| Formula | Case | Theory | Remark | Result |
|---|---|---|---|---|
| amorphous In-Ga-Zn oxide (In:Ga:Zn = 2:1:1) | O atom (bonded to 2 In and 1 Ga; to 3 In and 1 Ga without the defect; 2.23 Å from the defect) at an O vacancy (charge +2; the missing O was bonded to 4 In; nearest metals In at 2.1 Å, In at 2.2 Å, In at 2.6 Å, In at 2.9 Å and In at 3.5 Å) | LAK on r2SCAN geometries | such values missed their lab check; a learned potential made the glass | quadrupole coupling C_Q of ¹⁷O 4.95 MHz |
| a-InGaZnO4 model prepared by cooling at 270 K/ps | O atom (neighbours Ga at 1.86 Å (which has 4 O), Zn at 2.05 Å (4 O), In at 2.18 Å (6 O), In at 2.36 Å (6 O); 2.58 Å from the defect) at an O vacancy (charge 0; the missing O was bonded to 1 In, 2 Ga and 1 Zn; nearest metals In at 1.2 Å, Ga at 1.7 Å, Ga at 2.3 Å, Zn at 2.6 Å and In at 3.6 Å) | DFT (r2SCAN) | such values missed their lab check; a learned potential made the glass | quadrupole coupling C_Q of ¹⁷O 1.90 MHz; field-gradient asymmetry η 0.53 |
| a-InZnO (In:Zn = 1:1) | O atom (bonded to 3 In and 1 Zn at 1.96 to 2.54 Å), quenched sample no. 1, free of defects | r2SCAN with semicore states | such values missed their lab check; a learned potential made the glass | quadrupole coupling C_Q of ¹⁷O 2.72 MHz |
| a-In–Ga–Zn–O with cation ratio In:Ga:Zn = 2:1:3 | O atom (bonded to 1 In and 3 Zn; 3.59 Å from the defect) at an O vacancy (charge 0; the missing O was bonded to 2 In, 1 Ga and 1 Zn; nearest metals In at 1.9 Å, In at 2.2 Å, Ga at 2.4 Å, Zn at 3.0 Å and Zn at 3.4 Å) | DFT (r2SCAN) | such values missed their lab check; a learned potential made the glass; includes a lasting rearrangement of the glass | quadrupole coupling C_Q of ¹⁷O -1.82 MHz; field-gradient asymmetry η 0.23 |
| a-In–Ga–Zn–O with cation ratio In:Ga:Zn = 3:1:2 | O atom (bonded to 3 Ga at 1.87 to 2.01 Å), quenched sample no. 3, free of defects | LAK on r2SCAN geometries | such values missed their lab check; a learned potential made the glass | quadrupole coupling C_Q of ¹⁷O 4.77 MHz |
| amorphous In-Ga-Zn oxide (In:Ga:Zn = 5:1:6) | O atom (bonded to 2 In and 1 Zn; 2.49 Å from the defect) at an O vacancy holding one H (charge +1; as H on metal; the missing O was bonded to 3 In; nearest metals In at 2.1 Å, In at 2.3 Å, In at 2.6 Å, In at 2.9 Å and In at 3.3 Å) | DFT (r2SCAN) | such values missed their lab check; a learned potential made the glass | quadrupole coupling C_Q of ¹⁷O -4.95 MHz; field-gradient asymmetry η 0.83 |
| a-In–Ga–Zn–O with cation ratio In:Ga:Zn = 1:1:2 | O atom (bonded to 1 Ga and 2 Zn; 2.81 Å from the defect) at an O vacancy holding one H (charge -1; as H on metal; the missing O was bonded to 1 In, 1 Ga and 2 Zn; nearest metals Zn at 2.0 Å, Ga at 2.0 Å, In at 2.1 Å, Zn at 2.3 Å and Zn at 3.4 Å) | LAK on r2SCAN geometries | such values missed their lab check; a learned potential made the glass; it may ionize in a larger cell; metals trap two of the electrons, and in HSE06 such forms are almost never as stable as charge +1 | quadrupole coupling C_Q of ¹⁷O 4.49 MHz |
| a-In–Ga–Zn–O with cation ratio In:Ga:Zn = 10:1:1 | O atom (bonded to 3 In; 3.36 Å from the defect) at an O vacancy (charge +2; the missing O was bonded to 2 In and 1 Zn; nearest metals In at 2.1 Å, Zn at 2.2 Å, In at 2.6 Å, In at 3.3 Å and In at 3.4 Å) | DFT (r2SCAN) | such values missed their lab check; a learned potential made the glass | quadrupole coupling C_Q of ¹⁷O -3.45 MHz; field-gradient asymmetry η 0.14 |